compound, system, theory, remark, result
Sr-doped monoclinic HfO2 (P21/c) with Sr on 6.25% of cation sites and charge-compensating vacancies on 3.12% of O sites, "in-plane cell vectors of the polar phase's (001) plane scaled by +2% biaxial strain, own orientation of lowest energy, one special quasi-random Hf30Sr2O62 cell", r2SCAN+rVV10, not checked against measurements, "mean static permittivity (at fixed strain) 17.7; static permittivity normal to the film (at fixed strain, with its long axis in the film's plane and its twofold axis in the film's plane) 19.3; mean optical permittivity 4.45; lowest principal static permittivity (at fixed strain) 15.3; middle principal static permittivity (at fixed strain) 18.2; highest principal static permittivity (at fixed strain) 19.5"
polar orthorhombic (Pca21) HfO2 with Be on 3.12% of the cation sites and compensating vacancies on 1.56% of the O sites, "(001) film, +2% biaxial strain, one Hf31BeO63 SQS", PBEsol, not checked against measurements, mean static permittivity (at fixed strain) 25.0; static permittivity normal to the film (at fixed strain) 25.3; mean optical permittivity 5.03; static permittivity along the long axis a (at fixed strain) 21.2; static permittivity along b (at fixed strain) 28.5; static permittivity along the polar axis c (at fixed strain) 25.3
polar orthorhombic (Pca21) ZrO2 with Y on 12.5% of the cation sites and compensating vacancies on 3.12% of the O sites, "(111) film at 0% biaxial strain, one quasi-random Zr28Y4O62 cell", LDA, not checked against measurements; a more distorted form of the stress-free polar phase is lower, mean static permittivity (at fixed strain) 28.4; static permittivity normal to the film (at fixed strain) 26.9; mean optical permittivity 5.27; static permittivity along the long axis a (at fixed strain) 20.7; static permittivity along b (at fixed strain) 25.9; static permittivity along the polar axis c (at fixed strain) 38.8
polar orthorhombic (Pca21) HfO2 with Zr on 75% of the cation sites, "stress-free, one quasi-random Zr24Hf8O64 cell", HSE06, -, mean static permittivity (at fixed strain) 23.7; static permittivity along the long axis a (at fixed strain) 20.3; static permittivity along b (at fixed strain) 25.7; static permittivity along the polar axis c (at fixed strain) 25.0
Si-doped monoclinic HfO2 (P21/c) with 6.25% of cation sites substituted, "in-plane cell vectors of the polar phase's (111) plane scaled by +3% biaxial strain, own orientation of lowest energy, one special quasi-random Hf30Si2O64 cell", r2SCAN+rVV10, not checked against measurements, "mean static permittivity (at fixed strain) 18.6; static permittivity normal to the film (at fixed strain, with its long axis at about 55° to the film's normal, its twofold axis at about 55° to the film's normal and the normal within its obtuse angle) 18.7; mean optical permittivity 4.60; lowest principal static permittivity (at fixed strain) 15.4; middle principal static permittivity (at fixed strain) 19.8; highest principal static permittivity (at fixed strain) 20.8"
Al-doped rutile TiO2 with 2 Al replacing Ti and 1 O vacancy per 8 formula units, "min-energy config. found, (100) film, -2% biaxial strain, SG P1, ideal rutile axes, monodomain, 0 K, const. strain", LDA, the same calculation in r2SCAN+rVV10 missed its lab check; undoped rutile TiO2 comes out much too soft, mean static permittivity 39.8; static permittivity normal to the film 34.4; static permittivity along a 34.5; static permittivity along b 30.6; static permittivity along c 54.1
polar orthorhombic (Pca21) HfO2 with Lu on 6.25% of the cation sites and compensating vacancies on 1.56% of the O sites, "stress-free, one quasi-random Hf30Lu2O63 cell", LDA, -, mean static permittivity (at fixed strain) 20.9; static permittivity along the long axis a (at fixed strain) 18.7; static permittivity along b (at fixed strain) 22.7; static permittivity along the polar axis c (at fixed strain) 21.3
tetragonal (P42/nmc) ZrO2 with Sn on 6.25% of the cation sites and uncompensated vacancies on 3.12% of the O sites, "stress-free, one quasi-random Zr30Sn2O62 cell", r2SCAN+rVV10, this method missed its lab check, mean static permittivity (at fixed strain) 42.4; lowest principal static permittivity (at fixed strain) 19.7; middle principal static permittivity (at fixed strain) 51.6; highest principal static permittivity (at fixed strain) 55.8
perovskite-structured BaTiO3, "(001) film at +1% biaxial strain, space group Amm2, pseudocubic axes a ≤ b, single domain at 0 K and fixed strain", LDA, "the same calculation in r2SCAN+rVV10 missed its lab check; functionals disagree over twofold along one direction; the cell is polar, so this may be a frozen ferroelectric's response", mean static permittivity 134; static permittivity normal to the film 311; static permittivity along a 46.4; static permittivity along b 46.4; static permittivity along c 311
perovskite SrTiO3 with 1 Si for Ti in 8 formula units, "stress-free, space group R-3, pseudocubic axes a ≤ b ≤ c, single domain at 0 K and fixed strain", r2SCAN+rVV10 with PBEsol's Born charges and ε∞, this method missed its lab check; functionals disagree over twofold along one direction; omits the quantum motion that keeps real SrTiO3 non-polar, mean static permittivity 337; static permittivity along a 337; static permittivity along b 337; static permittivity along c 337
"Sc-Ta co-doped m-ZrO2 (P21/c), 6.25 cat% Sc and 6.25 cat% Ta", "stress-free, Zr28Sc2Ta2O64 SQS supercell, one configuration", PBEsol, -, mean static permittivity (at fixed strain) 20.9; lowest principal static permittivity (at fixed strain) 17.0; middle principal static permittivity (at fixed strain) 21.9; highest principal static permittivity (at fixed strain) 23.9
Ca-doped monoclinic ZrO2 (P21/c) with Ca on 3.12% of cation sites and charge-compensating vacancies on 1.56% of O sites, "in-plane cell vectors of the polar phase's (001) plane scaled by +1% biaxial strain, own orientation of lowest energy, one special quasi-random Zr31CaO63 cell", PBEsol, not checked against measurements, "mean static permittivity (at fixed strain) 21.2; static permittivity normal to the film (at fixed strain, with its long axis along the film's normal and its twofold axis in the film's plane) 17.5; mean optical permittivity 5.25; lowest principal static permittivity (at fixed strain) 17.3; middle principal static permittivity (at fixed strain) 23.0; highest principal static permittivity (at fixed strain) 23.4"
"Pca21-phase Hf0.5Zr0.5O2 with lanthanum on 6.25% of its cation sites, 1.56% of its O sites vacant to compensate and a further 1.56% vacant without compensation", "stress-free, Hf15Zr15La2O62 SQS supercell, one configuration", PBEsol, "not checked against measurements; the gap is narrow, which makes responses unsure", mean static permittivity (at fixed strain) 27.0; mean optical permittivity 6.46; static permittivity along the long axis a (at fixed strain) 23.5; static permittivity along b (at fixed strain) 29.8; static permittivity along the polar axis c (at fixed strain) 27.8
"yttrium–gallium co-doped tetragonal Hf0.5Zr0.5O2 (P42/nmc), on 6.25% and 6.25% of cation sites respectively, with 3.12% of O sites vacant as compensation", "stress-free, Hf14Zr14Y2Ga2O62 SQS supercell, one configuration", r2SCAN+rVV10, "this method missed its lab check; the tetragonal cell is distorted, and is tetragonal only on average; the cell is held, and may deform if free", mean static permittivity (at fixed strain) 35.8; lowest principal static permittivity (at fixed strain) 21.4; middle principal static permittivity (at fixed strain) 41.6; highest principal static permittivity (at fixed strain) 44.5
"Sc:ZrO2, tetragonal P42/nmc, 6.25% cation-site substitution with 1.56% compensating and 1.56% additional uncompensated O-site vacancies", "stress-free, Zr30Sc2O62 SQS supercell, one configuration", HSE06, the same calculation in r2SCAN+rVV10 missed its lab check, mean static permittivity (at fixed strain) 45.9; lowest principal static permittivity (at fixed strain) 20.1; middle principal static permittivity (at fixed strain) 55.4; highest principal static permittivity (at fixed strain) 62.1
"Ga–Sc co-doped polar o-phase Hf0.5Zr0.5O2 (Pca2_1) with Ga on 6.25% and Sc on 6.25% of cation sites, compensated by vacancies on 3.12% of O sites", "stress-free, Hf14Zr14Ga2Sc2O62 SQS supercell, one configuration", r2SCAN, a more distorted form of the stress-free polar phase is lower, mean static permittivity (at fixed strain) 24.4; static permittivity along the long axis a (at fixed strain) 20.3; static permittivity along b (at fixed strain) 24.7; static permittivity along the polar axis c (at fixed strain) 28.3